| compound | symmetry | case | theory | remark | result |
|---|---|---|---|---|---|
| CaMgSc4O8 | R3m | neutral Sc vacancy (6-fold site), 28-atom cell | r²SCAN | - | net spin magnetisation per cell 3 μB; maximum local spin moment 0.751 μB |
| pyrite-type ZnO2 | - | Fe-for-Zn substitution, Fe doping level: 25% | r²SCAN | - | net spin magnetisation per cell 0.000 μB; maximum local spin moment 2.271 μB |
| Na2SiTeO6 | R3 | neutral Si-on-Te antisite defect, supercell size: 40 atoms | r2SCAN+D3(BJ) | - | net spin magnetisation per cell 2 μB; maximum local spin moment 0.479 μB |
| Sr2CaO3 | P-3m1 | Rb substituting for Sr, 1 in 8 | PBEsol | - | net spin magnetisation per cell 0.991 μB; maximum local spin moment 0.128 μB |
| cesium actinium sulfide CsAcS2 | R-3m | As-for-S substitution, 1 of 14 replaced | r²SCAN | - | net spin magnetisation per cell 1 μB |
| GaAl5P2As4 | P3m1 | neutral vacancy on the Al sublattice (site 2 of 5), supercell size: 48 atoms | WC | doubtful: the moment doesn't fit the electron count, so bands are partly filled on this k-mesh | net spin magnetisation per cell 1.165 μB; maximum local spin moment 0.183 μB |
| Y8CGe3Te4 | R-3m | neutral Te vacancy (site 2 of 2), 32-atom cell | SOGGA | doubtful: the moment doesn't fit the electron count, so bands are partly filled on this k-mesh | net spin magnetisation per cell 0.983 μB; maximum local spin moment 0.049 μB |
| Cs2UO2Cl4 | C2/m | neutral vacancy on the Cs sublattice, supercell size: 36 atoms | r²SCAN | - | net spin magnetisation per cell 1 μB; maximum local spin moment 0.066 μB |
| Zr3GeO8 | I-42m | Li-for-Zr substitution (8-fold site), 1 of 6 replaced | r²SCAN | - | net spin magnetisation per cell 3 μB; maximum local spin moment 0.557 μB |
| titanium vanadium oxide TiVO4 | Pca21 | Fe-for-vanadium substitution, 1 of 8 replaced | HSE06 | - | net spin magnetisation per cell 11 μB; maximum local spin moment 4.138 μB |
| TlMnSbI6 | P312 | neutral interstitial H atom, supercell size: 27 atoms | PBEsol | - | net spin magnetisation per cell 14 μB; maximum local spin moment 4.431 μB |
| 1T-VS2 | - | Sb-for-S substitution, 1 of 18 replaced | rVV10 | doubtful | net spin magnetisation per cell 4.112 μB |
| Th2NAsO | P3m1 | C-for-N substitution, 1 of 6 replaced | mTASK | - | net spin magnetisation per cell 1.002 μB; maximum local spin moment 0.375 μB |
| Mg3Cd2ZnTe6 | P-4m2 | neutral Cd vacancy, 48-atom cell | r²SCAN | doubtful | net spin magnetisation per cell 0.215 μB; maximum local spin moment 0.076 μB |
| davemaoite (CaSiO3) | Pm-3m | Y-for-Ca substitution, Y doping level: 12.5% | DD-RSH-CAM | doubtful | net spin magnetisation per cell 0.250 μB; maximum local spin moment 0.019 μB |
| nickel oxide NiO | R-3m | Re-for-Ni substitution, 1 of 14 replaced | PBEsol+SOC | doubtful: the moment doesn't fit the electron count, so bands are partly filled on this k-mesh | net spin magnetisation per cell 0.826 μB; maximum local spin moment 1.783 μB; highest atom-resolved orbital moment mL in absolute value 0.124 μB |